compound & space group & case & functional & remark & net spin magnetic moment per cell [μ_B] & largest atomic spin magnetic moment [μ_B] \\
\hline
HfSSe9Sn4 & - & As(Se) defect (site 2 of 9) in a sheet, 1 in 18 & mBEEF & doubtful & 0.333 & 0.087 \\
Magnéli phase O11Ti6 & No. 2 & S(O) defect (site 3 of 11), 1 in 22 & HSE06 hybrid DFT & - & 4 & 0.760 \\